{"formula": "Ge_2Si≡Ge• centre near the interface of SiO2 on relaxed Si0.25Ge0.75(001)", "case": "0.5 Å into the Si0.25Ge0.75 from interface 2, total charge 0, reaction: Ge• + HF → Ge-F + H", "xc": "DFT (r2SCAN)", "remark": "one path at one site in one model; a route with other bond changes is lower; not checked against measurements", "apparent activation energy relative to the separated neutral dangling bond and gas-phase HF [eV]": 1.58}
{"formula": "near-interface Ga dangling bond with three N back-bonds at Si3N4 on both polar faces of GaN", "case": "0.6 Å into the GaN from interface 1, the Ga face, (0001), of GaN against Si3N4, total charge 0, reaction: Ga• + HF → Ga-F + H", "xc": "r²SCAN+rVV10", "remark": "one path at one site in one model; the released atom ends up bonded, not free; an end point may not be fully relaxed; more than one step, with one saddle converged; not checked against measurements", "apparent activation energy relative to the separated neutral dangling bond and gas-phase HF [eV]": 0.42}